Formula  Symmetry  System  Theory  Cubic-to-harmonic force ratio in percent at classical thermal displacements  Four-phonon percentage of the total scattering rate of heat-carrying phonons  Wigner coherence term as a percentage of total κ_L
C1 S1 Y2  R-3m, #166  at 600 K  r²SCAN  18  10  3